When AgZrLaN in #63 (+2% (100) biaxial strain) is calculated with r²SCAN, the calculated band gap is 0.00 eV.
When BiNb2TaO10 in #8 (at 8 gigapascals) is calculated with MS2, the calculated band gap is 1.48 eV.
We ran HSE06 on Ti2Hf4SiGe3 in #38 (-1.2% [100] uniaxial strain) and found that its calculated band gap is 0.00 eV.
When FeRh5 in #123 is calculated with HSE03, the calculated band gap is 0.00 eV.
We ran AM05 on beta-tungsten monoboride in #63 (uniaxial strain ∥ [010]: +1.6%, transverse dimensions constant) and found that its calculated band gap is 0.00 eV. In the lab, unstrained WB (β, orthorhombic Bf CrB-type, Cmcm) shows a band gap of 0 eV (metallic, no gap).
When Zn2Ag4Si2SeSTe6 in #1 (in the unit cell of Ag4Cd2Si2SeSTe6) is calculated with PBE0 (remark: doubtful), the calculated band gap is 1.27 eV.
We ran PBEsol on Ti3CrCN in Amm2 and found that its calculated band gap is 0.00 eV.
We ran r²SCAN on Cd3Sn2CaO6 in #99 and found that its calculated band gap is 0.00 eV.
We ran r²SCAN on PbMg3SrN4 in #8 (-3% [001] uniaxial strain) and found that its calculated band gap is 0.69 eV.
When C4H5IN2O in P-1 (-4.5% biaxial strain in the (010) plane) is calculated with rVV10, the calculated band gap is 3.07 eV.
When BeZnSeTe in I-4m2 is calculated with HISS, the calculated band gap is 2.85 eV.
When BiY2C2 in #139 is calculated with rMS-RPBEl, the calculated band gap is 0.00 eV.
When AlGaPAs in #156 (-1.5% (0001) biaxial strain) is calculated with MS2, the calculated band gap is 1.36 eV.
When Al5Co2Ti in #10 is calculated with HSE12s, the calculated band gap is 0.00 eV.
When AuCu5 in Pmmn (+1.5% uniaxial strain along [001]) is calculated with LDA, the calculated band gap is 0.00 eV.
When CoPbKH6 in #8 is calculated with LDA, the calculated band gap is 1.13 eV.
When FeS2I in #12 (+1.5% (001) biaxial strain) is calculated with HSE06, the calculated band gap is 0.00 eV.
We ran rVV10 on C18H10S4 in #2 (at 8 gigapascals) and found that its calculated band gap is 0.45 eV.
We ran LDA on CuRb2Po2 in #72 (+1% (001) biaxial strain) and found that its calculated band gap is 0.00 eV.
We ran HSE06+D3 on GeH8 in #119 (at 1 gigapascals) and found that its calculated band gap is 7.77 eV.
We ran DD-r²SCANH on TiMgN2 in #156 and found that its calculated band gap is 2.64 eV.
When BaTiO3 in Amm2 is calculated with WC, the calculated band gap is 2.36 eV. Measurements on BaTiO3 (tetragonal, P4mm) find a band gap of 3.3 eV.
When PtSnS2Te2 in #44 (uniaxial strain ∥ [010]: +2%, transverse dimensions constant) is calculated with HSE06 (remark: doubtful), the calculated band gap is 0.23 eV.
We ran r²SCAN on Ga5RhU in #123 (+2.4% [100] uniaxial strain) and found that its calculated band gap is 0.00 eV.
We ran r²SCAN on CrFrS2 in #166 (FM configuration) and found that its calculated band gap is 1.62 eV.
We ran optPBE-vdW on HfBaSb2O8 in #164 and found that its calculated band gap is 2.23 eV.
We ran WC on CuMgSb in #194 and found that its calculated band gap is 0.00 eV.
We ran HSE06 on SnRh2Ba in #194 and found that its calculated band gap is 0.00 eV.
We ran DD-RSH-CAM on Al2Zn2S2Se3 in #164 and found that its calculated band gap is 1.63 eV.
We ran PBEsol+DMFT on La2RhGa4Ge2 in I4/mmm and found that its calculated band gap is 0.00 eV.
We ran HSE06 on In2Al3Y3N8 in #10 and found that its calculated band gap is 3.03 eV.
We ran HSEsol on Al2NiCo3 in #8 (-0.8% (100) biaxial strain) and found that its calculated band gap is 0.00 eV.